DFT results

PBEsol on HSE06 geometries predicts that a Ca substitutional on Al (Ca$_\text{Al}$) in wurtzite aluminum nitride (charge 0, spin 1/2, about Cs symmetry, nucleus: Al with 4 N at 1.86 to 1.94 Å, 1.94 Å from the atom with the most spin) has a ²⁷Al quadrupolar coupling constant of 7.67 MHz and a Voronoi spin population of the atom of 0.002 electrons.

HSE06 hybrid DFT predicts that the Mg-Ge pair (Mg$_\text{Al}$–Ge$_\text{Al}$) in α-aluminum oxide (charge -1, spin 1/2, about C3 symmetry, nucleus: Al with 6 O at 1.85 to 2.00 Å, 3.53 Å from the atom with the most spin, mean of 3 alike) (remark: this charge is never the stable one) has a ²⁷Al quadrupolar coupling constant of -3.72 MHz, an electric field gradient asymmetry parameter of 0.59, a Voronoi spin population of the atom of 0.002 electrons and a N$_{d}$↑ − N$_{d}$↓ in the atom's PAW sphere of 0.001 electrons.